Simulation summary

| Compound | Space group | System | Functional | Remark | Result |
|---|---|---|---|---|---|
| orthorhombic perovskite O$_3$ScY | - | Sr$_{\mathrm{Sc}}$, 1/8 substitution | GGA-PBEsol | - | M$_{tot}$ per cell 1 μ_B; maximum site-projected spin moment 0.216 μ_B |
| Cs2TeCl4I2 | I4/mmm | neutral Te vacancy, 36-atom cell | GGA-PBEsol | - | M$_{tot}$ per cell 4 μ_B; maximum site-projected spin moment 0.707 μ_B |
| monoclinic Cd$_2$SeTe | Cm | Bi$_{\mathrm{Se}}$ (site 4 of 4), 1/8 substitution | TM | - | M$_{tot}$ per cell 1 μ_B; maximum site-projected spin moment 0.288 μ_B |
| orthorhombic Co$_{25}$Pb$_2$ intermetallic | Immm | two dopants in close proximity | GGA-PBEsol | doubtful | M$_{tot}$ per cell 38.22 μ_B; pair association energy (negative favors association) 0.622 eV |
| Rb3MnH5 | I4/mcm | neutral Mn vacancy, 36-atom cell | GGA-PBEsol | not the ground state | M$_{tot}$ per cell 13 μ_B; maximum site-projected spin moment 3.444 μ_B |
| trigonal AlIn$_5$P$_5$Sb | P3m1 | Si$_{\mathrm{P}}$ (site 2 of 5), 1/15 substitution | r²SCAN | doubtful: the moment doesn't fit the electron count, so bands are partly filled on this k-mesh | M$_{tot}$ per cell 0.555 μ_B; maximum site-projected spin moment 0.052 μ_B |
| calcium titanate-type Al$_2$MgO$_4$ | - | Fe$_{\mathrm{Mg}}$, 1/6 substitution | PBEsol+U | - | M$_{tot}$ per cell 4 μ_B; maximum site-projected spin moment 3.743 μ_B |
| trigonal titanium tin platinum selenide (TiSn$_2$PtSe$_8$) | P3m1 | In$_{\mathrm{Sn}}$ (site 1 of 2), 1/6 substitution | r2SCAN+rVV10 | doubtful | M$_{tot}$ per cell 0.085 μ_B; maximum site-projected spin moment 0.032 μ_B |
| monoclinic yttrium scandium indium nitride (YSc$_2$InN$_4$) | P2/m | neutral v$_{\mathrm{N}}$ (next to 2 In, 3 Sc and 1 Y), 32-atom simulation cell | rev-vdW-DF2 | doubtful | M$_{tot}$ per cell 0.314 μ_B; maximum site-projected spin moment 0.016 μ_B |
| tetragonal Ac$_3$IO$_4$ | P4/mmm | Se$_{\mathrm{I}}$, 1/4 substitution | r²SCAN | - | M$_{tot}$ per cell 1 μ_B; maximum site-projected spin moment 0.437 μ_B |
| monoclinic Cr$_5$Se$_2$Te$_6$ | C2/m | neutral Te$_{\mathrm{Cr}}$ (next to 2 Se and 4 Te), 26-atom simulation cell | HSE | - | M$_{tot}$ per cell 26.2 μ_B; maximum site-projected spin moment 3.387 μ_B |
| trigonal barium hafnium tin oxide (Ba$_3$HfSn$_2$O$_9$) | P$\bar{3}$m1 | Na$_{\mathrm{Ba}}$ (site 2 of 2), 1/9 substitution | HSE | doubtful | M$_{tot}$ per cell 0.973 μ_B |
| orthorhombic LaN$_2$OTa | Pmc2$_1$ | neutral v$_{\mathrm{Ta}}$, 40-atom simulation cell | TASK | - | M$_{tot}$ per cell 5.001 μ_B; maximum site-projected spin moment 0.849 μ_B |
| MgSe2 | Pnnm | neutral Mg vacancy, 24-atom cell | PBEsol+D3(BJ) | doubtful | M$_{tot}$ per cell 0.329 μ_B; maximum site-projected spin moment 0.031 μ_B |
| SrPdF4 | I4/mcm | K substituting for Sr, 1 in 4 | r²SCAN | - | M$_{tot}$ per cell 1 μ_B; maximum site-projected spin moment 0.193 μ_B |
| orthorhombic molybdenum vanadium rhenium telluride (Mo$_2$VReTe$_8$) | Imm2 | neutral Va$_{\mathrm{Te}}$ (site 2 of 4), 24-atom simulation cell | r²SCAN | doubtful: the moment doesn't fit the electron count, so bands are partly filled on this k-mesh | M$_{tot}$ per cell 1.374 μ_B; maximum site-projected spin moment 1.011 μ_B |